Compound	Space group	Case	Method	Cubic anharmonic force as a percentage of the harmonic force at classical thermal displacements	Four-phonon percentage of the total scattering rate of heat-carrying phonons	Percentage contribution of tunneling to thermal conductivity
BaZnSi3O8	P-1, triclinic	T/K = 300	r2SCAN	14	24	26
chromium(II,III) oxide	I4_1/amd, tetragonal	T/K = 600	r²SCAN+U	22	10	8
Sr2LaRuO6	P21/c	at 300 K	r2SCAN	16	10	20
Nd2O2(O2)	C2/m, monoclinic	T/K = 300	r2SCAN	18	5	1
alpha-beryllium iodide	Ibam, orthorhombic	T/K = 600	r²SCAN+rVV10	30	32	16
σ-Ni2P2O7	P21/c	at 300 K	r²SCAN+U	13	18	12
Ba2YFeO5	P2_1/c, monoclinic	T/K = 300	r²SCAN+U	18	12	23
NiInTeO6	P4_2nm, tetragonal	T/K = 300	r²SCAN+U	15	4	4
Cs2LiMnO4	Cmc2_1, orthorhombic	T/K = 300	r²SCAN+U	20	16	16
magnesium metasilicate post-perovskite	Cmcm, orthorhombic	T/K = 600	r2SCAN	14	17	14
spinel CoCr2O4	Fd-3m	at 600 K	r²SCAN+U	20	7	3
Mg2In2Te5	P-3m1, trigonal	T/K = 300	r²SCAN+rVV10	23	17	7
Hf2Te	C2/m	at 600 K	r2SCAN	22	5	9
WFeSi	F-43m, cubic	T/K = 600	r2SCAN	13	3	1
HfZrGa	Fmmm, orthorhombic	T/K = 300	r2SCAN	14	6	1
PtGeS4	C2/m, monoclinic	T/K = 600	r²SCAN+rVV10	19	6	1